First-principles data

PET-MAD-S 1.6 (machine-learned potential) run on triclinic Sn2Ge2Te5Se3 (P1) finished: transverse speed of sound in a polycrystal = 1.406 km/s, elastic Debye temperature = 144.2 K